- BaYMg2Au4 (space group R-3m): DFT-r2SCAN wavelength at the reflectance minimum 410 nm, reflectance R(λ_dip) 36 %
- Sr2Mg4InSn3 (space group P-4m2): DFT-r2SCAN wavelength at the reflectance minimum 640 nm, reflectance R(λ_dip) 41 %
- IrRh5 (space group C2/m, no. 12): DFT-r2SCAN wavelength at the reflectance minimum 390 nm, reflectance R(λ_dip) 73 %
- Al3Ag (space group P2/c, no. 13): DFT-r2SCAN wavelength at the reflectance minimum 450 nm, reflectance R(λ_dip) 77 %